With HSEsol, we obtain for triclinic BeHg$_{3}$Te$_{5}$Zn (P1) (remark: doubtful: it includes the strain energy of another functional's geometry) a mixing enthalpy with respect to I$\bar{4}$ BeZn$_{4}$Te$_{5}$ and I$\bar{4}$ BeHg$_{4}$Te$_{5}$ of 1.682 meV atom⁻¹.